First-principles data

crystal; space group; lab value; functional; result
monoclinic Bi2Na2Cs2TeS3; Pc, no. 7; -; r2SCAN+rVV10; "mass density 4.53 g/cm3; energy relative to competing phases 81 meV/atom; cohesive energy (E_coh) 2.98 eV per atom"
trigonal lanthanum gallogermanate; P321, no. 150; -; DFT-r2SCAN; "mass density 5.91 g/cm3; energy relative to competing phases 1 meV/atom; cohesive energy (E_coh) 5.64 eV per atom"
SnV9O25; P-1; -; r2SCAN+U; "mass density 3.70 g/cm3; energy relative to competing phases 54 meV/atom"
orthorhombic Sn29Ni16La12Ba4Sb3; Cmm2, no. 35; -; DFT-r2SCAN; "mass density 7.47 g/cm3; energy relative to competing phases 31 meV/atom; cohesive energy (E_coh) 4.29 eV per atom; DOS(EF) 0.45 per eV per atom"
LiNi5O6; C2/m; -; DFT-r2SCAN; "mass density 6.25 g/cm3; energy relative to competing phases 11 meV/atom; cohesive energy (E_coh) 4.78 eV per atom"
cubic ordered In0.9375Al0.0625N; I-43m, no. 217; -; r2SCAN+rVV10; "mass density 6.78 g/cm3; energy relative to competing phases 25 meV/atom; cohesive energy (E_coh) 3.96 eV per atom"
trigonal V5Tl3O14; P31m, no. 157; -; r2SCAN+U+rVV10; "mass density 5.61 g/cm3; energy relative to competing phases -9 meV/atom"
tetragonal lithium tellurate; P4122, no. 91; density = 4.48 g/cm³ (tetragonal, distorted inverse spinel, measured density); DFT-r2SCAN; "mass density 4.51 g/cm3; energy relative to competing phases -51 meV/atom; cohesive energy (E_coh) 4.08 eV per atom"
KCa4Hg2TlC16; P3m1; -; r2SCAN+rVV10; "mass density 4.18 g/cm3; energy relative to competing phases 68 meV/atom; cohesive energy (E_coh) 5.83 eV per atom; DOS(EF) 0.31 per eV per atom"
ZrTaS; P4/nmm; -; DFT-r2SCAN; "mass density 9.15 g/cm3; energy relative to competing phases 117 meV/atom; cohesive energy (E_coh) 6.66 eV per atom; DOS(EF) 0.42 per eV per atom"
orthorhombic TaCuS3; Pnma, no. 62; -; DFT-r2SCAN; "mass density 5.68 g/cm3; energy relative to competing phases -42 meV/atom; cohesive energy (E_coh) 5.06 eV per atom"
La4Cu2O4(SO4)Se2; Ccce; -; DFT-r2SCAN; "mass density 6.11 g/cm3; cohesive energy (E_coh) 5.78 eV per atom"